Crystal & Space group & Theory & net spin moment [μB/atom] \\
\hline
TaMnBe & Amm2 & r2SCAN & 0.00 \\